{"formula": "amorphous InGaZnO4 of low density (5.24 g/cm³)", "case": "In atom (neighbours O at 2.05, 2.05, 2.06, 2.21 and 2.30 Å; nearest metal Zn at 3.12 Å; 2.61 Å from the defect) at interstitial H (charge +1; as a hydroxyl; nearest metals In at 2.6 Å, In at 2.7 Å, In at 2.7 Å, Zn at 2.7 Å and Zn at 3.6 Å)", "xc": "r2SCAN", "remark": "not checked against measurements; a learned potential made the glass; without the cell's charged background, about 0.2 eV higher per unit of positive charge; with the core hole its sign may differ", "In 1s binding energy shift in the initial-state approximation, relative to the In mean in the pristine film [eV]": 0.02, "In 1s binding energy shift in the initial-state approximation, relative to the same atom without the defect [eV]": 0.58}
{"formula": "amorphous In2O3 (a-In2O3)", "case": "In atom (bonded to 5 O; to 6 O without the defect; 3.22 Å from the defect) at interstitial H (charge -1; as a hydroxyl; nearest metals In at 2.7 Å, In at 2.9 Å, In at 2.9 Å, In at 3.0 Å and In at 3.2 Å)", "xc": "r2SCAN", "remark": "not checked against measurements; a learned potential made the glass; the structure isn't a minimum in HSE06; it may ionize in a larger cell; metals trap two of the electrons, and in HSE06 such forms are almost never as stable as charge +1; includes a lasting rearrangement of the glass; without the cell's charged background, about 0.2 eV higher per unit of positive charge; with the core hole its sign may differ", "In 1s binding energy shift in the initial-state approximation, relative to the In mean in the pristine film [eV]": -0.10, "In 1s binding energy shift in the initial-state approximation, relative to the same atom without the defect [eV]": -0.35}
{"formula": "amorphous In-Zn oxide (In:Zn = 1:1)", "case": "In atom (with a share of the trapped electrons; neighbours O at 2.09, 2.12 and 2.34 Å; nearest metal Zn at 2.95 Å; 3.65 Å from the defect) at interstitial H (charge -1; as a hydroxyl; nearest metals Zn at 2.7 Å, In at 2.7 Å, In at 2.8 Å, Zn at 2.8 Å and In at 3.0 Å)", "xc": "r2SCAN", "remark": "not checked against measurements; a learned potential made the glass; it may ionize in a larger cell; metals trap two of the electrons, and in HSE06 such forms are almost never as stable as charge +1; includes a lasting rearrangement of the glass; without the cell's charged background, about 0.2 eV higher per unit of positive charge; with the core hole its sign may differ", "In 1s binding energy shift in the initial-state approximation, relative to the In mean in the pristine film [eV]": 0.61, "In 1s binding energy shift in the initial-state approximation, relative to the same atom without the defect [eV]": 0.55}
{"formula": "amorphous oxide of In and Ga in the atomic ratio 3:1", "case": "In atom (bonded to 4 O; to 5 O without the defect; 3.24 Å from the defect) at interstitial H (charge +1; as a hydroxyl; nearest metals In at 2.4 Å, Ga at 2.7 Å, In at 2.7 Å, In at 2.8 Å and In at 2.9 Å)", "xc": "r2SCAN", "remark": "not checked against measurements; a learned potential made the glass; without the cell's charged background, about 0.2 eV higher per unit of positive charge; with the core hole its sign may differ", "In 1s binding energy shift in the initial-state approximation, relative to the In mean in the pristine film [eV]": 0.31, "In 1s binding energy shift in the initial-state approximation, relative to the same atom without the defect [eV]": 0.19}
{"formula": "amorphous indium gallium zinc oxide with an atomic ratio of In:Ga:Zn = 10:1:1", "case": "In atom (bonded to 4 O and 1 H; to 5 O without the defect; 2.15 Å from the defect) at an O vacancy holding one H (charge +1; as H on metal; the missing O was bonded to 2 In, 1 Ga and 1 Zn; nearest metals In at 2.1 Å, Zn at 2.2 Å, In at 2.2 Å, Ga at 2.4 Å and In at 3.6 Å)", "xc": "r2SCAN", "remark": "not checked against measurements; a learned potential made the glass; without the cell's charged background, about 0.2 eV higher per unit of positive charge; with the core hole its sign may differ", "In 1s binding energy shift in the initial-state approximation, relative to the In mean in the pristine film [eV]": 0.28, "In 1s binding energy shift in the initial-state approximation, relative to the same atom without the defect [eV]": 0.46}
{"formula": "amorphous In-Ga-Zn oxide (In:Ga:Zn = 2:2:1)", "case": "In atom (bonded to 6 O; to 5 O without the defect; 3.18 Å from the defect) at interstitial H (charge -1; as a hydroxyl; nearest metals Ga at 2.5 Å, In at 2.7 Å, Ga at 3.2 Å, In at 3.2 Å and Ga at 3.5 Å)", "xc": "r2SCAN", "remark": "not checked against measurements; a learned potential made the glass; it may ionize in a larger cell; metals trap two of the electrons, and in HSE06 such forms are almost never as stable as charge +1; includes a lasting rearrangement of the glass; without the cell's charged background, about 0.2 eV higher per unit of positive charge; with the core hole its sign may differ", "In 1s binding energy shift in the initial-state approximation, relative to the In mean in the pristine film [eV]": -0.28, "In 1s binding energy shift in the initial-state approximation, relative to the same atom without the defect [eV]": -0.22}
{"formula": "amorphous oxide of In and Ga in the atomic ratio 2:1", "case": "In atom (bonded to 6 O; 3.71 Å from the defect) at interstitial H (charge -1; as H on metal; nearest metals In at 1.9 Å, In at 2.0 Å, In at 2.4 Å, Ga at 2.7 Å and Ga at 3.2 Å)", "xc": "r2SCAN", "remark": "not checked against measurements; a learned potential made the glass; usually not the lowest form at this charge; without the cell's charged background, about 0.2 eV higher per unit of positive charge; with the core hole its sign may differ", "In 1s binding energy shift in the initial-state approximation, relative to the In mean in the pristine film [eV]": -0.41, "In 1s binding energy shift in the initial-state approximation, relative to the same atom without the defect [eV]": -0.08}
{"formula": "amorphous indium gallium zinc oxide with an atomic ratio of In:Ga:Zn = 3:2:1", "case": "In atom (bonded to 6 O; 3.79 Å from the defect) at an O vacancy (charge 0; the missing O was bonded to 2 In and 1 Zn; nearest metals In at 1.6 Å, In at 2.3 Å, Ga at 2.8 Å, Zn at 2.9 Å and Ga at 3.4 Å)", "xc": "r2SCAN", "remark": "not checked against measurements; a learned potential made the glass; with the core hole its sign may differ", "In 1s binding energy shift in the initial-state approximation, relative to the In mean in the pristine film [eV]": 0.15, "In 1s binding energy shift in the initial-state approximation, relative to the same atom without the defect [eV]": -0.10}
{"formula": "amorphous indium gallium zinc oxide with an atomic ratio of In:Ga:Zn = 5:1:3", "case": "In atom (bonded to 6 O; 3.74 Å from the defect) at an O vacancy (charge +2; the missing O was bonded to 4 In; nearest metals In at 2.1 Å, In at 2.4 Å, In at 2.5 Å, In at 2.6 Å and Zn at 3.7 Å)", "xc": "r2SCAN", "remark": "not checked against measurements; a learned potential made the glass; without the cell's charged background, about 0.2 eV higher per unit of positive charge; with the core hole its sign may differ", "In 1s binding energy shift in the initial-state approximation, relative to the In mean in the pristine film [eV]": -0.01, "In 1s binding energy shift in the initial-state approximation, relative to the same atom without the defect [eV]": -0.06}
{"formula": "amorphous indium gallium zinc oxide with an atomic ratio of In:Ga:Zn = 1:2:1", "case": "In atom (with a share of the trapped electrons; neighbours O at 2.09, 2.15, 2.32 and 2.36 Å; nearest metal Ga at 2.67 Å; 1.62 Å from the defect) at an O vacancy (charge 0; the missing O was bonded to 1 In, 2 Ga and 1 Zn; nearest metals Ga at 1.6 Å, In at 1.6 Å, Zn at 1.9 Å, Ga at 3.2 Å and Ga at 3.2 Å)", "xc": "r2SCAN", "remark": "not checked against measurements; a learned potential made the glass; includes a lasting rearrangement of the glass; with the core hole its sign may differ", "In 1s binding energy shift in the initial-state approximation, relative to the In mean in the pristine film [eV]": 0.20, "In 1s binding energy shift in the initial-state approximation, relative to the same atom without the defect [eV]": -0.09}
{"formula": "amorphous indium gallium zinc oxide with an atomic ratio of In:Ga:Zn = 2:1:2", "case": "In atom (neighbours O at 2.01, 2.06, 2.16 and 2.22 Å; nearest metal Zn at 3.02 Å; 2.54 Å from the defect) at an O vacancy (charge +2; the missing O was bonded to 3 In; nearest metals In at 2.5 Å, In at 2.5 Å, In at 2.5 Å, In at 3.3 Å and Zn at 3.4 Å)", "xc": "r2SCAN", "remark": "not checked against measurements; a learned potential made the glass; includes a lasting rearrangement of the glass; without the cell's charged background, about 0.2 eV higher per unit of positive charge; with the core hole its sign may differ", "In 1s binding energy shift in the initial-state approximation, relative to the In mean in the pristine film [eV]": 0.93, "In 1s binding energy shift in the initial-state approximation, relative to the same atom without the defect [eV]": 0.87}
{"formula": "amorphous indium gallium zinc oxide with an atomic ratio of In:Ga:Zn = 4:2:3", "case": "In atom (with a share of the trapped electrons; neighbours O at 2.11, 2.13, 2.14, 2.22 and 2.39 Å; nearest metal In at 2.99 Å; 2.27 Å from the defect) at an O vacancy (charge 0; the missing O was bonded to 3 In and 1 Zn; nearest metals In at 1.9 Å, In at 2.2 Å, Zn at 2.3 Å, In at 2.3 Å and Zn at 3.2 Å)", "xc": "r2SCAN", "remark": "not checked against measurements; a learned potential made the glass; it may ionize in a larger cell; with the core hole its sign may differ", "In 1s binding energy shift in the initial-state approximation, relative to the In mean in the pristine film [eV]": 0.36, "In 1s binding energy shift in the initial-state approximation, relative to the same atom without the defect [eV]": 0.32}
{"formula": "amorphous In-Ga oxide (In:Ga = 1:1)", "case": "In atom (bonded to 5 O; 2.62 Å from the defect) at an O vacancy holding two H (charge 0; as two H on metals; the missing O was bonded to 1 In and 2 Ga; nearest metals Ga at 1.9 Å, Ga at 2.0 Å, In at 2.2 Å, In at 3.5 Å and Ga at 3.7 Å)", "xc": "r2SCAN", "remark": "not checked against measurements; a learned potential made the glass; with the core hole its sign may differ", "In 1s binding energy shift in the initial-state approximation, relative to the In mean in the pristine film [eV]": 0.35, "In 1s binding energy shift in the initial-state approximation, relative to the same atom without the defect [eV]": 0.01}
{"formula": "amorphous indium gallium zinc oxide with an atomic ratio of In:Ga:Zn = 3:1:1", "case": "In atom (bonded to 5 O; to 6 O without the defect; 2.33 Å from the defect) at an O vacancy (charge +2; the missing O was bonded to 2 In and 2 Zn; nearest metals In at 2.2 Å, In at 2.3 Å, Zn at 2.4 Å, Zn at 2.8 Å and Zn at 3.0 Å)", "xc": "r2SCAN", "remark": "not checked against measurements; a learned potential made the glass; without the cell's charged background, about 0.2 eV higher per unit of positive charge; with the core hole its sign may differ", "In 1s binding energy shift in the initial-state approximation, relative to the In mean in the pristine film [eV]": 0.34, "In 1s binding energy shift in the initial-state approximation, relative to the same atom without the defect [eV]": 0.35}
{"formula": "amorphous indium gallium zinc oxide with an atomic ratio of In:Ga:Zn = 4:1:1", "case": "In atom (bonded to 6 O; 2.87 Å from the defect) at interstitial H (charge +1; as a hydroxyl; nearest metals In at 2.7 Å, In at 2.8 Å, In at 2.9 Å, In at 3.0 Å and In at 3.1 Å)", "xc": "r2SCAN", "remark": "not checked against measurements; a learned potential made the glass; includes a lasting rearrangement of the glass; without the cell's charged background, about 0.2 eV higher per unit of positive charge; with the core hole its sign may differ", "In 1s binding energy shift in the initial-state approximation, relative to the In mean in the pristine film [eV]": -0.05, "In 1s binding energy shift in the initial-state approximation, relative to the same atom without the defect [eV]": 0.02}
{"formula": "amorphous indium gallium zinc oxide with an atomic ratio of In:Ga:Zn = 3:1:2", "case": "In atom (bonded to 5 O; 3.91 Å from the defect) at an O vacancy holding one H (charge +1; as H on metal; the missing O was bonded to 4 In; nearest metals In at 2.1 Å, In at 2.3 Å, In at 2.3 Å, In at 2.5 Å and Ga at 3.5 Å)", "xc": "r2SCAN", "remark": "not checked against measurements; a learned potential made the glass; without the cell's charged background, about 0.2 eV higher per unit of positive charge; with the core hole its sign may differ", "In 1s binding energy shift in the initial-state approximation, relative to the In mean in the pristine film [eV]": 0.19, "In 1s binding energy shift in the initial-state approximation, relative to the same atom without the defect [eV]": 0.20}